DFT results

- CaPdAu [C2/m], Cd_Au, sublattice concentration 1/12: SOGGA (remark: doubtful: it includes the strain energy of another functional's geometry) substitution energy 0.44 eV
- Fe3CoPd2Ni6 [Pm], Cu substituting for Fe (next to 9 Ni and 3 Pd), 1 in 6: r²SCAN length of lattice vector a 5.118 Å, b lattice parameter 3.573 Å, cell parameter along the c axis 8.033 Å, average bond length at the dopant site (12 nearest neighbors) 2.557 Å, volumetric strain based on volume per atom -0.272 %